RPBE//rev-vdW-DF2 predicts that the reaction CH3OH* → CH2OH* + H* on Mo(321) precovered with 3.0 (CH3)3CN per nm² (1.67 nm² cell) (remark: not checked against measurements; the layer has a lower arrangement that the search missed; the search may have missed a lower arrangement of the layer) has a reaction energy E_rxn, non-interacting separate adsorbates of -0.61 eV.

RPBE//rev-vdW-DF2 gives the reaction CCCHCHCO* → CCHCHCC* + O* on Ir(100) (remark: not checked against measurements) a reaction energy E_rxn, non-interacting separate adsorbates of 0.46 eV.

rev-vdW-DF2 on r2SCAN+rVV10 geometries gives the reaction Si-CH3 + CH3OH → Si-OCH3 + CH4 of one molecule with one Si-CH3 bond in amorphous SiC:H dielectric whose H atomic fraction is 42% (represented by Si40C44H60) (at one 1.89 Å bond picked for a low product, with the attacked Si bonded to 4 C, and the leaving C to 3 H and 1 Si at angles of 104°, 109° and 122° to the bond) (remark: the same calculation in r2SCAN+rVV10 missed its lab check on reaction energies; the glass is a bond-switching model) a final-state energy relative to the free reactant molecule and pristine glass (by-product in the gas phase, negative if exoergic) of -1.39 eV.

RPBE//r2SCAN+rVV10 predicts that the etch step *Al + *OH + HBr(g) → *Al-Br + H2O(g) (HBr turning OH into H2O) on hydroxylated α-Al2O3(0001) with 5.1 μ1-OH and 5.1 μ-OH per nm² (1.37 nm² cell) (remark: not checked against measurements; other bonds change too) has a ΔE_rxn with reactants and products at infinite separation of 0.10 eV and a reaction energy from separated reactants to adsorbed products of -0.21 eV.

RPBE//rev-vdW-DF2 gives the elementary step CH3N(CH3)CHC(CH3)O* → N(CH3)2* + CH3C(CH)O* over Al/Cu-terminated η2-CuAl(001) with lattice axes ordered b < c < a (remark: not checked against measurements) a reaction energy E_rxn, non-interacting separate adsorbates of -0.94 eV.

r2SCAN+rVV10 gives the etch step (*Si)Ge(OH)3 + H2O(g) → *SiH + Ge(OH)4(g) (H2O breaking the last Ge-Si back bond; once the site has reacted with 2 H2O) on (2×1)-reconstructed Si0.5Ge0.5(100) surface with each dimer atom terminated by one hydrogen atom (at the Ge that starts bonded to O at 1.78, O at 1.79, O at 1.80 and Si at 2.39 Å, whose 2.39 Å bond breaks, 1.22 nm² cell) (remark: not checked against measurements; may include the relief of strain in an etched pit; one random arrangement of the alloy) a ΔE_rxn with reactants and products at infinite separation of 0.05 eV, a reaction energy from separated reactants to adsorbed products of -0.46 eV and a desorption energy of the gas-phase product of 0.52 eV.

HSE06-D3(BJ)//r2SCAN+rVV10 gives the reaction O-SiHCl2* + O → O-SiCl2* + OH (hydrogen abstraction by a radical; following O-H* + SiHCl3 → O-SiHCl2* + HCl; the grafted Si is bonded to one O of the surface) on α-cristobalite SiO2(101) with a single-silanol density of 4.9 nm⁻² (1.63 nm² cell) (remark: not checked against measurements) a reaction energy ΔE at the best site sampled, with reactants and products at infinite separation of -0.55 eV.

rev-vdW-DF2 on r2SCAN+rVV10 geometries gives the reaction W-O + HBr → W-Br + H-O of one molecule with one W-O bond in WO3 in the amorphous state (at one 1.7 Å bond picked for a low transition state, with the attacked W bonded to 4 O, and the leaving O to 1 W) (remark: the same calculation in r2SCAN+rVV10 missed its lab check on reaction energies; a learned potential made the glass; other bonds change too; its cells are open ones, with large voids; the search is unsure in glasses with a metal; the molecule splits at another bond first; the attacked bond doesn't fully break) an energy of the product minus that of the free molecule plus the empty glass of -1.12 eV.

rev-vdW-DF2 gives the reaction Hf(N(CH3)2)2Cp(NH)* → Hf(HN(CH3)2)(N(CH3)2)CpN* on Hf/N-terminated HfN(100) (remark: this method puts whole depositions too far uphill) a reaction energy E_rxn, non-interacting separate adsorbates of 1.02 eV.

r2SCAN+rVV10 predicts that the etch step (*Ge)2(*GeI)GeI + H(g) → Ge-H-Ge, with the radical bridging the two atoms whose bond has parted (H• breaking the Ge-Ge dimer bond) on Ge(100)-(2×1) surface with every surface dimer terminated by one I per atom (1.28 nm² cell) (remark: not checked against measurements; its electronic state is in doubt) has a reaction energy relative to the separated reactants of -1.09 eV.

rev-vdW-DF2 on r2SCAN+rVV10 geometries predicts that the reaction Ge-Se + HF → Ge-F + H-Se of one molecule with one Ge-Se bond in GeSe in the amorphous state (lowest found in a search over such bonds) (remark: the same calculation in r2SCAN+rVV10 missed its lab check on reaction energies; a learned potential made the glass) has an energy of the product minus that of the free molecule plus the empty glass of -0.11 eV.

r2SCAN+rVV10 gives the reaction Sb(CH3)3(g) → Sb(CH3)2* + CH3* (dissociative adsorption; Sb(CH3)2 goes to the Si rest atom and CH3 to the Si adatom) at an adatom and the nearest rest atom (bare Si and bare Si) on clean Si(111)-2×2 adatom surface (1.54 nm² cell) (remark: not checked against measurements) a reaction energy from separated reactants to product of -2.60 eV.

rev-vdW-DF2 on r2SCAN+rVV10 geometries gives the reaction Si-O + H2 → Si-H + H-O of one molecule with one Si-O bond in La2Si2O7 in the amorphous state (at one 1.63 Å bond picked for a low transition state, with the attacked Si bonded to 4 O, and the leaving O to 1 Si and 2 La at angles of 99° and 124° to the bond) (remark: the same calculation in r2SCAN+rVV10 missed its lab check on reaction energies; a learned potential made the glass; other bonds change too; the search is unsure in glasses with a metal; includes a lasting rearrangement of the glass) an energy of the product minus that of the free molecule plus the empty glass of 0.55 eV.

HSE06-D3(BJ)//r2SCAN+rVV10 predicts that the reaction O-H* + O-Sn(NMe2)3* → (O)2Sn(NMe2)2* + HNMe2 (later ligand exchange; following O-H* + Sn(NMe2)4 → O-Sn(NMe2)3* + HNMe2; the grafted Sn is bonded to two O and one OH of the surface) on hydroxylated monoclinic HfO2(001), with 7.6 bridging OH per nm² (1.06 nm² cell) (remark: not checked against measurements) has a reaction energy to the separated products of 0.41 eV, a ΔE to the adsorbed products (before desorption) of -0.71 eV and a desorption energy of the gas-phase product of 1.12 eV.

ωB97M-V//r2SCAN+rVV10 predicts that the ligand transfer F* + SiCl3(CH3) → Cl* + SiFCl2(CH3), which hands Cl to a top Ga atom (originally bonded to 5 F) on GaF3(01-12) (5-fold-coordinated site) (2.01 nm² cell) (remark: not checked against measurements; the ligand ends on another atom) has a ΔE_rxn from the most strongly bound state found to the separated products of 0.83 eV.

r2SCAN+rVV10//rev-vdW-DF2 predicts that the elementary step CH2C(O)CHC(CH2)O* + O* → CH2C(O)CHC(CH)O* + OH* on Rh(100) (remark: not checked against measurements) has a reaction energy E_rxn, non-interacting separate adsorbates of 0.26 eV.